{"formula": "MgK2GeS4", "sg": "I-42m, #121", "xc": "HSE06", "calculated bandgap energy [eV]": 4.18}
{"formula": "Pd3Pt5", "sg": "P4/mmm, #123", "case": "(110) facet, 9.8 Å slab", "xc": "PBEsol", "calculated bandgap energy [eV]": 0.00}
{"formula": "calcium peroxide", "sg": "C2/c, #15", "xc": "HISS", "calculated bandgap energy [eV]": 6.62}
{"formula": "AgAuAl", "sg": "Fmm2", "xc": "PBEsol", "calculated bandgap energy [eV]": 0.00}